First-principles data

r2SCAN+rVV10 with HSE06 band edges run on CdS (110) (F-43m) on a BaZnF4 (010) (Cmc21) substrate finished: band offset VBM(CdS) − VBM(BaZnF4) = 3.42 eV, band offset CBM(CdS) − CBM(BaZnF4) = -1.64 eV
r2SCAN+rVV10 with HSE06 band edges run on Ba4As2O (001) (I4/mmm) on an InAs (110) (F-43m) substrate finished: band offset VBM(Ba4As2O) − VBM(InAs) = 0.318 eV, band offset CBM(Ba4As2O) − CBM(InAs) = 1.16 eV
r2SCAN+rVV10 with HSE06 band edges run on SrZnO2 (001) (Pnma) on a KMnF3 (111) (Pm-3m) substrate finished: band offset VBM(SrZnO2) − VBM(KMnF3) = -0.0266 eV, band offset CBM(SrZnO2) − CBM(KMnF3) = -1.25 eV
r2SCAN+rVV10 with HSE06 band edges run on BaF2 (111) (Fm-3m) on a PbTiO3 (110) (Pm-3m) substrate finished: band offset VBM(BaF2) − VBM(PbTiO3) = -3.29 eV, band offset CBM(BaF2) − CBM(PbTiO3) = 2.84 eV
r2SCAN+rVV10 with HSE06 band edges run on CdZnTe2 (100) (P-4m2) [zincblende (110)] on a ZnSe (110) (F-43m) substrate finished: band offset VBM(CdZnTe2) − VBM(ZnSe) = 0.636 eV, band offset CBM(CdZnTe2) − CBM(ZnSe) = -0.176 eV
r2SCAN+rVV10 with HSE06 band edges run on ZnSiN2 (100) (Pna21) on an AlGaN2 (010) (Pmc21) [wurtzite (10-10)] substrate finished: band offset VBM(ZnSiN2) − VBM(AlGaN2) = 0.0943 eV, band offset CBM(ZnSiN2) − CBM(AlGaN2) = 0.585 eV
r2SCAN+rVV10 with HSE06 band edges run on SrTiO3 (100) (Pm-3m) on a BaSrTi2O6 (110) (I4mm) [perovskite (100)] substrate finished: band offset VBM(SrTiO3) − VBM(BaSrTi2O6) = -0.0240 eV, band offset CBM(SrTiO3) − CBM(BaSrTi2O6) = 0.00625 eV
r2SCAN+rVV10 with HSE06 band edges run on Si (110) (Fd-3m) on a Lu2WO6 (001) (P2/c) substrate finished: band offset VBM(Si) − VBM(Lu2WO6) = 3.77 eV, band offset CBM(Si) − CBM(Lu2WO6) = 0.144 eV
r2SCAN+rVV10 with HSE06 band edges run on ZnGa2O4 (110) (Fd-3m) on an AlGaAs2 (112) (P-4m2) [zincblende (110)] substrate finished: band offset VBM(ZnGa2O4) − VBM(AlGaAs2) = -3.13 eV, band offset CBM(ZnGa2O4) − CBM(AlGaAs2) = -0.462 eV
r2SCAN+rVV10 with HSE06 band edges run on MgGeO3 (010) (C2/c) on a Bi2Al4O9 (100) (Pbam) substrate finished: band offset VBM(MgGeO3) − VBM(Bi2Al4O9) = -2.29 eV, band offset CBM(MgGeO3) − CBM(Bi2Al4O9) = -1.57 eV
r2SCAN+rVV10 with HSE06 band edges run on BaO (100) (Fm-3m) on a La4Ti3O12 (10-14) (R-3) substrate finished: band offset VBM(BaO) − VBM(La4Ti3O12) = 0.232 eV, band offset CBM(BaO) − CBM(La4Ti3O12) = -1.04 eV
r2SCAN+rVV10 with HSE06 band edges run on ZnSe (110) (F-43m) on a SiS2 (010) (Ibam) substrate, fit 4 finished: band offset VBM(ZnSe) − VBM(SiS2) = 0.993 eV, band offset CBM(ZnSe) − CBM(SiS2) = -0.542 eV
r2SCAN+rVV10 with HSE06 band edges run on HfS2 (0001) (P-3m1) on a MoSe2 (0001) (P63/mmc) substrate finished: band offset VBM(HfS2) − VBM(MoSe2) = -1.50 eV, band offset CBM(HfS2) − CBM(MoSe2) = -1.05 eV
r2SCAN+rVV10 with HSE06 band edges run on AlF3 (01-12) (R-3c) on a RbI (110) (Fm-3m) substrate finished: band offset VBM(AlF3) − VBM(RbI) = -5.53 eV, band offset CBM(AlF3) − CBM(RbI) = 0.608 eV
r2SCAN+rVV10 with HSE06 band edges run on Cs2HgO2 (001) (I4/mmm) on a PbS (100) (Fm-3m) substrate finished: band offset VBM(Cs2HgO2) − VBM(PbS) = 0.240 eV, band offset CBM(Cs2HgO2) − CBM(PbS) = 3.20 eV
r2SCAN+rVV10 with HSE06 band edges run on AlAs (111)B (F-43m) on a Zn3Mo2O9 (001) (P21/m) substrate, fit 2 finished: band offset VBM(AlAs) − VBM(Zn3Mo2O9) = 2.09 eV, band offset CBM(AlAs) − CBM(Zn3Mo2O9) = -0.338 eV